DFT results

| crystal | system | method | remark | result |
|---|---|---|---|---|
| amorphous In-Ga-Zn oxide (In:Ga:Zn = 2:1:3) | O atom (of a hydroxyl; neighbours Zn at 1.98 Å (which has 4 O), In at 2.17 Å (4 O), In at 2.21 Å (6 O); H at 1.012 Å; 1.01 Å from the defect) at interstitial H (charge -1; as a hydroxyl; nearest metals Zn at 2.4 Å, Ga at 2.5 Å, In at 2.7 Å, In at 2.7 Å and In at 2.7 Å) | r2SCAN ΔSCF | a learned potential made the glass; metals trap two of the electrons, and in HSE06 such forms are almost never as stable as charge +1; includes a lasting rearrangement of the glass; without the cell's charged background, about 0.2 eV higher per unit of positive charge | core-level O 1s binding-energy shift (relative to its element's mean in the defect-free film) 0.82 eV |
| gas-phase dissociation B(allyl)Me2 → BMe2 + allyl | - | r2SCAN-D4//ωB97X-D3(BJ) | not checked against measurements | bond dissociation energy at 0 K 3.32 eV |